Computed values

Task: estimate the r2SCAN result for Al-site Si in cubic intermetallic Al3Sc in Pm-3m (remark: not checked against measurements).
Answer: relative formation energy of Si (most stable site = 0) under extreme Al-rich conditions, at which a native defect forms at no energy cost 0.00 eV, relative formation energy of Si (most stable site = 0) under extreme Sc-rich conditions, at which a native defect forms at no energy cost 0.00 eV and ΔE_f relative to the most stable Si site (midpoint chemical potentials) 0.00 eV

Q: What does r2SCAN+rVV10 give for an isolated MgO(110) slab of 9 cation planes built from the B1 (Fm-3m) phase (bare) (remark: the same calculation in HSE06 missed its lab check; the k-mesh can miss a band edge)?
A: The ionisation potential from the bulk valence band maximum averaged over the two faces is 5.80 eV.

Q: What does HSE06 on r2SCAN+rVV10 geometries give for zb-ZnO:Be with Be on 4.17% of cation sites (stress-free, one quasi-random Zn46Be2O48 cell) (remark: not checked against measurements)?
A: The E − E_wz is 21.1 meV per formula unit.

Q: What does scalar-relativistic PBE0 give for an isolated pair of neutral H and Cu atoms (lowest electronic state found, relative to the separate atoms) (remark: not checked against measurements)?
A: The interaction energy at a separation of 0.05 Å is 5742.4 eV, the interaction energy at a separation of 0.07 Å is 3616.4 eV, the interaction energy at a separation of 0.1 Å is 2130.2 eV, the interaction energy at a separation of 0.125 Å is 1496.3 eV, the interaction energy at a separation of 0.15 Å is 1101.8 eV and the interaction energy at a separation of 0.2 Å is 644.8 eV.

Q: What does r2SCAN with HSE06 band edges give for O-site S in beta-Ga2O3 in C2/m (on the 4i site with 3 Ga neighbours at a mean 1.91 Å, with the pure elements as reservoirs) (remark: not checked against measurements)?
A: The defect formation energy at mid-gap is 3.35 eV and the ground-state defect charge for E_F − E_V = E_g/2 is 0.00 e.

Q: What does ωB97M-V//ωB97X-D3(BJ) give for the gas-phase reaction WO2Br⁻ → WO2⁻ + Br (remark: not checked against measurements; includes a large, rough spin-orbit shift)?
A: The E_diss at 0 K is 4.57 eV.

Task: estimate the r2SCAN+rVV10 result for a lone iridium adatom at an A step on Ir(111) whose edge has germanium in every second site (remark: the adatom is metastable, as it's lower once it enters or rearranges the surface; the added element's arrangement is assumed).
Answer: energy change on moving from the terrace to the foot of the step -1.527 eV

Task: estimate the r2SCAN+rVV10 result for Zn adatom on free-standing 1H-MoSe2 monolayer with a Mo monovacancy (where it lands) (remark: this method missed its lab check).
Answer: out-of-plane distance from the centre plane of the sheet 0.37 Å

Task: estimate the harmonic transition-state theory on optB88-vdW//rev-vdW-DF2 result for CH2(a) → CH(a) + H(a) on NiSi(111)-Ni/Si (remark: the same calculation in rev-vdW-DF2 missed its lab check on barriers).
Answer: log₁₀ of the forward rate constant k_f (s⁻¹) at 200 °C 1.0, log₁₀ of the forward rate constant k_f (s⁻¹) at 300 °C 3.1, log₁₀ of the forward rate constant k_f (s⁻¹) at 400 °C 4.7 and log10 of the reverse rate constant in s⁻¹ at 300 °C, per site at unit coverages 2.4

Q: What does r2SCAN + SOC + Boltzmann transport with a constant mean free path give for orthorhombic intermetallic CaPtIn2 in Cmcm (r2SCAN structure, axes a < c < b) (remark: the same calculation in r2SCAN missed its lab check)?
A: The ordinary R_H at 295 K (H ∥ a, low-field limit, negative if electron-like) is 1.12 ×10⁻¹⁰ m³/C, the ordinary Hall coefficient R_0 at 295 K in a weak field parallel to b (negative for electron-like carriers) is 2.54 ×10⁻¹⁰ m³/C, the 295 K low-field ordinary Hall coefficient (B along c, electrons negative, holes positive) is -2.82 ×10⁻¹⁰ m³/C and the low-field ordinary Hall constant at 295 K, averaged over field directions (positive if hole-like) is 0.282 ×10⁻¹⁰ m³/C.

Task: estimate the ωB97M-V//ωB97X-D3(BJ) result for the gas-phase dissociative electron attachment e⁻ + ZrCl4(NMe3) → ZrCl3(NMe3) + Cl⁻ (remark: not checked against measurements).
Answer: 0 K thermochemical limit for the reaction 1.07 eV

Task: estimate the r2SCAN result for N_O in amorphous In-Ga-Zn-O (In:Ga:Zn = 4:2:3) (remark: a learned potential made the glass; not checked against measurements, and a related check on crystals missed).
Answer: standard deviation of the ε(+1/-1) transition level across defect sites 0.18 eV and site-to-site standard deviation of the charge transition level ε(+1/-1) relative to the VBM 0.20 eV

Q: What does B2GP-PLYP-D3(BJ)//ωB97X-D3(BJ) give for the gas-phase dissociation RhCl(CO)2 → Rh(CO)2 + Cl (remark: not checked against measurements)?
A: The ΔE_diss(0 K) is 3.64 eV.

Q: What does LAK ΔSCF on r2SCAN geometries give for an In atom (neighbours O at 2.12, 2.14, 2.15, 2.19 and 2.21 Å; H at 1.95 Å; nearest metal Ga at 3.09 Å; 1.95 Å from the defect) at an O vacancy holding one H (charge +1; as H on metal; the missing O was bonded to 3 In and 1 Ga; nearest metals In at 2.2 Å, In at 2.3 Å, Zn at 2.8 Å, In at 2.8 Å and Ga at 3.3 Å) in amorphous In-Ga-Zn oxide (In:Ga:Zn = 4:1:1) (remark: not checked against measurements; a learned potential made the glass; without the cell's charged background, about 0.2 eV higher per unit of positive charge)?
A: The E_B(In 3d) − ⟨E_B(In 3d, defect-free film)⟩ is -0.09 eV.

Task: estimate the ωB97M-V/SMD//B3LYP-D4 result for Ge–Ge bond rupture on H₂O attack in aqueous medium (germanium represented by the cluster Ge(OH)3–GeH3) (3 further explicit waters, in pure water, associative path) (remark: this method missed its lab check; ωB97M-V's barriers for Ge and SiGe are far above those from measured etch rates).
Answer: activation free energy at 25 °C (largest rise from the reactants or any earlier minimum) 160.3 kJ mol⁻¹ and log10 k (Eyring, per bond, k in s⁻¹, 25 °C, pure water) -15.3

Q: What does PBEsol ΔSCF on r2SCAN+rVV10 geometries give for an O atom (bonded to C, and to Al of the surface) of intact adsorbed acetylacetone (enol) on bare AlN(10-10) (coverage 1.08 per nm²) (remark: its lab check passed, but had no case like this; at best metastable, as a reacted form is lower)?
A: The binding energy E_b of the oxygen 1s level with respect to the vacuum level of the surface without adsorbates (calibrated to one measured line) is 536.42 eV.

Q: What does ωB97M-V//ωB97X-D3(BJ) give for the gas-phase dissociative ionization e⁻ + PH(OMe) → P(OMe)⁺ + H + 2 e⁻ (remark: not checked against measurements)?
A: The 0 K thermochemical limit for the reaction is 10.95 eV.

Task: estimate the binary-encounter-Bethe (BEB) theory on Hartree-Fock orbitals with an ωB97M-V threshold result for gaseous WSCl (name: chlorosulfidotungsten) (remark: not checked against measurements; Hartree-Fock's electronic state may differ from DFT's).
Answer: Maxwellian electron-impact ionization rate coefficient at T_e = 2 eV 3.8e-16 m³/s, Maxwellian electron-impact ionization rate coefficient at T_e = 3 eV 3e-15 m³/s, Maxwellian electron-impact ionization rate coefficient at T_e = 5 eV 1.9e-14 m³/s and Maxwellian electron-impact ionization rate coefficient at T_e = 10 eV 9e-14 m³/s

Q: What does harmonic transition-state theory on optB88-vdW//rev-vdW-DF2 give for the decomposition of adsorbed cyclo[CH(SiCl)CHCHCHCH] to surface-bound cyclopentadienyl and SiCl on the silicon-terminated (021) face of C49-TiSi2 (lattice constants a < c < b) (remark: the same calculation in rev-vdW-DF2 missed its lab check on barriers)?
A: The log₁₀ of the forward rate constant k_f (s⁻¹) at 200 °C is 7.4, the log₁₀ of the forward rate constant k_f (s⁻¹) at 300 °C is 8.6, the log₁₀ of the forward rate constant k_f (s⁻¹) at 400 °C is 9.4 and the log10 of the reverse rate constant in s⁻¹ at 300 °C, per site at unit coverages is 7.1.

Task: estimate the LAK on r2SCAN geometries result for a Ga atom (neighbours O at 1.84, 1.85, 1.86, 2.08 and 2.11 Å; nearest metal Zn at 2.87 Å; 2.54 Å from the defect) at interstitial H (charge +1; as a hydroxyl; nearest metals Zn at 2.5 Å, Ga at 2.5 Å, In at 2.6 Å, Ga at 2.7 Å and In at 2.8 Å) in amorphous oxide with a metal composition of In:Ga:Zn = 2:1:1 (remark: such values missed their lab check; a learned potential made the glass; the sign means little, as η is near 1).
Answer: ⁷¹Ga QCC (C_Q) 21.7 MHz and asymmetry parameter η of the electric field gradient tensor 0.93

Q: What does LDA + Kubo-Greenwood on PBEsol geometries give for randomly located oxygen interstitial defects (O_i) in orthorhombic RhSi (rhodium silicide) in Pnma (3.0 per 100 lattice sites, atoms at rest, averaged over directions) (remark: not checked against measurements; may be somewhat high, as the method gives the perfect crystal a resistivity too; the host has few or slow carriers, so it may be off severalfold; many defects may have changed form on relaxing)?
A: The ρ_0 is 168 μΩ-cm and the residual electrical resistivity normalized by defect concentration is 56 μΩ cm per % of sites.

Q: What does r2SCAN+rVV10 give for the reaction HF(g) → HF(surface, split or whole) on rearranged form of hydroxylated hexagonal La2O3(0001), with OH, after adsorbing 3.3 HF per nm² (1.20 nm² cell) (remark: not checked against measurements; a rebuilt layer, which a real surface needn't reach)?
A: The ΔE_r averaged over coverage from 0 to this value is -2.12 eV and the mean ΔE_rxn from 1.7 nm⁻² up to this coverage is -2.25 eV.

Task: estimate the LAK on r2SCAN geometries result for an O atom (bonded to 1 In, 1 Ga and 2 Zn; 3.56 Å from the defect) at interstitial H (charge -1; as a hydroxyl; nearest metals Ga at 2.4 Å, In at 2.6 Å, Zn at 2.7 Å, In at 2.7 Å and In at 2.9 Å) in amorphous oxide with a metal composition of In:Ga:Zn = 3:1:2 (remark: such values missed their lab check; a learned potential made the glass; metals trap two of the electrons, and in HSE06 such forms are almost never as stable as charge +1; includes a lasting rearrangement of the glass).
Answer: ¹⁷O quadrupolar coupling constant C_Q -2.07 MHz

Q: What does PBE0-D3(BJ)//ωB97X-D3(BJ) give for the gas-phase dissociative ionization e⁻ + ZnH(NEtMe) → ZnH + NEtMe⁺ (rearranged) + 2 e⁻ (remark: not checked against measurements)?
A: The 0 K thermochemical limit for the reaction is 8.11 eV.

Q: What does RPBE//rev-vdW-DF2 give for cleavage of hydrogen from surface-bound CH3NH, with CH2NH and H both staying adsorbed, on θ-CuAl2(001) terminated by aluminum (remark: not checked against measurements)?
A: The reaction energy E_rxn, non-interacting separate adsorbates is 0.12 eV.

Q: What does ωB97M-V//ωB97X-D3(BJ) give for the gas-phase ion-pair formation e⁻ + HfCl3(OSiMe3) → HfCl2(OSiMe3)⁺ (rearranged) + Cl⁻ + e⁻ (remark: not checked against measurements)?
A: The 0 K thermochemical limit for the reaction is 8.20 eV.

Task: estimate the HSE06 result for Zn-site Bi in rhombohedral ZnInGaO4 (zinc indium gallium oxide) in R3m (remark: a further charge may be stable).
Answer: maximum stable charge state 3 e and q_min (lowest stable charge state) 0.00 e

Task: estimate the PBEsol result for diffusion of the pair of substitutional Si and a vacancy on Ti sites along the Σ3 (111)[1-10] symmetric tilt grain boundary in rock-salt TiN (remark: not checked against measurements).
Answer: energy change on moving the defect from bulk TiN to the boundary (negative if energetically favourable) 0.07 eV

Task: estimate the PBEsol result for the layered Ruddlesden-Popper perovskite Sr3Hf2O7 ((001) film at +2% biaxial strain, space group Cmc21, the ideal Ruddlesden-Popper cell's axes a ≤ b) (remark: the same calculation in PBEsol on the r2SCAN+rVV10 structure missed its lab check).
Answer: high-frequency dielectric constant along a 4.21, ε_∞ (E ∥ b) 4.21 and high-frequency relative permittivity parallel to the c axis 4.16

Task: estimate the rev-vdW-DF2 result for the conversion of MoO((CH3)3CN) adsorbed on Mo(110) into surface-bound Mo((CH3)3CN) and one oxygen adatom (remark: this method missed its lab check; a ligand is bound by another atom than usual; the saddle has no imaginary mode on a rigid slab; the barrier may be too low, as DFT didn't follow the whole path; an earlier saddle may be higher).
Answer: activation barrier relative to the adsorbed reactant 0.48 eV

Task: estimate the LC-ωPBE-D3(BJ)/SMD//B3LYP-D4 result for hydrolytic cleavage of the silicon–oxygen bond of the SiO2 model compound SiF3-OSi(OH)3 facilitated by aqueous H2SO4 (3 further explicit waters, etchant at 1 mol/L, its parts already together, associative path) (remark: this method missed its lab check).
Answer: activation free energy at 25 °C (largest rise from the reactants or any earlier minimum) 47.1 kJ mol⁻¹ and log₁₀(k_TST/s⁻¹) per bond (25 °C, [preassociated etchant] = 1 M) 4.5

Q: What does PBE0-D3(BJ)//ωB97X-D3(BJ) give for the gas-phase dissociation In(allyl)Me2 → InMe2 + allyl (remark: not checked against measurements)?
A: The ΔE_diss(0 K) is 1.95 eV.